N2O* decomposition to N2* + O* over Ir(111) in the presence of coadsorbed ethylcyclopentadienyl (EtCp) at 1.9 nm⁻², 1.61 nm² cell / rev-vdW-DF2 (remark: this method missed its lab check on clean surfaces' barriers; no saddle was found on the path; the clean surface's cell may differ in width) / ΔE_max of the proposed path (covered − clean surface, gas-phase reference): -0.32 eV
amorphous indium gallium zinc oxide with an atomic ratio of In:Ga:Zn = 1:4:1, Ga atom (neighbours O at 1.84, 1.85 and 1.86 Å; H at 1.67 Å; nearest metal Zn at 2.94 Å; 1.67 Å from the defect) at an O vacancy holding one H (charge +1; as H on metal; the missing O was bonded to 3 Ga; nearest metals Ga at 1.7 Å, Ga at 1.9 Å, Ga at 2.4 Å, Ga at 3.6 Å and Ga at 3.8 Å) / r2SCAN ΔSCF (remark: not checked against measurements; a learned potential made the glass; without the cell's charged background, about 0.2 eV higher per unit of positive charge) / ΔEB(Ga 2p) with respect to the pristine-film Ga average: 0.36 eV
adsorbed CF2 on clean anatase-TiO2(001), coverage 0.78 per nm², reacted: split into CF (on O and Ti) and F (on Ti), 1 C-F bond opened / r2SCAN+rVV10 (remark: not checked against measurements; the real surface's reconstruction is left out; the surface is metastable, as it has a lower form; other products may be lower) / reactive adsorption energy relative to the gas-phase molecule (negative = exothermic): -3.68 eV
Si nitride Si-N bond cleavage by HF2⁻ (Si(NH2)3-NH2 cluster, aqueous phase), 1 further explicit water, etchant at 1 mol/L, an alternative to the lowest path found, associative path / ωB97M-V/SMD//B3LYP-D4 (remark: this method missed its lab check; with so few waters the barrier may be far off; ωB97M-V's Si-N barriers are far below those from measured etch rates) / maximum Gibbs energy rise from the reactants or any minimum to a later transition state at 25 °C: 57.7 kJ mol⁻¹
IGZO (InGaZnO4) [P2/m, No. 10], Sn–vacancy defect pair (Sn(Ga)–V(In)), with its cations ordered, on the In site with 6 O neighbours at a mean 2.19 Å, net spin 1 μB at charge -1 and 0 μB at charge -2 / r2SCAN (remark: the same atoms are lower as another defect; such values missed their lab check) / energy released on relaxing charge state -1 from the equilibrium geometry of charge state -2 to its own: 0.35 eV / Huang–Rhys factor on the q = -1 potential energy surface, starting from the q = -2 structure: 7.0 / energy of the effective phonon mode at charge -1, 1D configuration coordinate for the -1/-2 transition: 26 meV / energy released on relaxing charge state -2 from the equilibrium geometry of charge state -1 to its own: 0.40 eV / Huang–Rhys factor on the q = -2 potential energy surface, starting from the q = -1 structure: 8.3 / energy of the effective phonon mode at charge -2, 1D configuration coordinate for the -1/-2 transition: 32 meV
Mo3Si [Pm-3n], interstitial Pd / r2SCAN / q_Bader(Pd): -1.62 e / magnetic moment on the Pd atom: 0 μB / relaxation volume: 23.1 Å3 / closest Pd-Si contact: 2.11 Å / closest Pd-Mo contact: 2.48 Å
splitting of surface-bound AlH(CH3)2 into surface-bound Al(CH3)2 and H on the Al/Ni-terminated (110) face of NiAl already carrying 22.4 adsorbed nickel atoms per square nanometer, 0.94 nm² cell / RPBE//rev-vdW-DF2 (remark: the surface itself rearranges; the program warned about an electronic state; the layer rearranges into a higher form than its reference, and a lower one may exist; an adsorbed state may be short-lived; it may split as it lands) / activation energy (Ea) relative to the adsorbed reactant state: 0.76 eV
gaseous SbH2(OtBu), name: (tert-butoxo)dihydridoantimony / CCSD(T)//ωB97X-D3(BJ) (remark: not checked against measurements) / vertical ionization energy: 9.56 eV / EA_adiab: 0.07 eV / vertical photodetachment energy of the anion: 1.51 eV
rhombohedral BaTiO3 [R3m], Ca on Ba's site / r2SCAN with HSE06 band edges (remark: a further charge may be stable) / lowest stable charge state q: 0.00 e
C-type yttria, substitutional Fe on the Y site (Fe(Y)), charge -1, spin 2, on the Y site with 6 O at a mean 2.28 Å, about Ci symmetry, nucleus: O with 1 Fe at 2.23 Å and 3 Y at 2.24 to 2.30 Å, 2.23 Å from the atom with the most spin, mean of 2 alike / PBEsol on HSE06 geometries / a_iso(¹⁷O): -7.33 MHz / ¹⁷O dipolar hyperfine coupling T (A∥ = a_iso + 2T): -1.46 MHz / oxygen-17 quadrupole coupling constant (QCC): -1.98 MHz / Voronoi atomic spin population ρ: 0.064 electrons
porous OSG (SiCOH) with CH3/Si = 2/3 (Si27C18O45H54 cell), reaction Si-CH3 + HBr → Si-Br + CH4 of one molecule with one Si-CH3 bond, at one 1.84 Å bond picked as typical, with the attacked Si bonded to 3 O and 1 C, and the leaving C to 3 H and 1 Si at angles of 110°, 110° and 112° to the bond / rev-vdW-DF2 on r2SCAN+rVV10 geometries (remark: the same calculation in r2SCAN+rVV10 missed its lab check on reaction energies; the glass is a bond-switching model) / energy of reaction (referenced to the free gas and pristine glass, with the byproduct desorbed to the gas phase, negative when favorable): -0.92 eV
amorphous ternary oxide containing gallium and zinc in a mole ratio of 1 to 1, Ga atom (bonded to 4 O; 3.55 Å from the defect) at interstitial H (charge -1; as H on metal; nearest metals Zn at 1.6 Å, Zn at 1.7 Å, Ga at 3.2 Å, Ga at 3.2 Å and Ga at 3.5 Å) / LAK on r2SCAN geometries (remark: such values missed their lab check; a learned potential made the glass; usually not the lowest form at this charge; includes a lasting rearrangement of the glass) / ⁷¹Ga quadrupolar coupling constant C_Q: -11.4 MHz